Simulation summary

r²SCAN run on Fe1 Ni1 Pt2 (space group Cmmm) finished: magnetization M = 0.00 μ_B/atom
PBE+U run on K2 Na2 O7 V2 (space group P63/mmc) finished: magnetization M = 0.00 μ_B/atom
SCAN run on K1 La1 O6 Ru2 (space group P4/mmm), +6.75% shear strain between [100] and [001] (remark: doubtful) finished: magnetization M = 0.00 μ_B/atom
r²SCAN run on Ba2 Cr1 O4 (space group Pnma) finished: magnetization M = 0.29 μ_B/atom